Simulation summary

crystal	symmetry	theory	magnetization M [μB/atom]
vacancy-ordered double perovskite rubidium hexachlorozirconate	Fm-3m	r2SCAN+rVV10	0.00
Sr2SbBr	R-3m	r2SCAN+rVV10	0.00
Sn2Ag2Sr	I4/mmm	r2SCAN meta-GGA	0.00
chalcopyrite AgAlSe2	I-42d	r2SCAN meta-GGA	0.00
Rh5Ga2As	Pbam	r2SCAN meta-GGA	0.00
Ba2PBr	R-3m	r2SCAN+rVV10	0.00
silver zinc iodide	I-42m	r2SCAN meta-GGA	0.00
chalcopyrite silver gallium diselenide	-	r2SCAN meta-GGA	0.00
In2AgSe3I	Cm	r2SCAN+rVV10	0.00
chalcopyrite CuAlS2	I-42d	r2SCAN meta-GGA	0.00
chalcopyrite MgSiN2	I-42d	r2SCAN meta-GGA	0.00
VZn2N3	Cmc2_1	r2SCAN meta-GGA	0.00
tetragonal AGS	-	r2SCAN meta-GGA	0.00
hexagonal Mn5Si3	P63/mcm	r2SCAN meta-GGA	1.75
vacancy-ordered double perovskite cesium hexabromotitanate	-	r2SCAN+rVV10	0.00
Bi2Rh3Se2	C2/m	r2SCAN meta-GGA	0.00
Sr2SbI	R-3m	r2SCAN+rVV10	0.00
Ag2GeS3	Cmc21	r2SCAN meta-GGA	0.00
Ca2SbCl	R-3m	r2SCAN+rVV10	0.00
Ca2SbBr	R-3m	r2SCAN+rVV10	0.00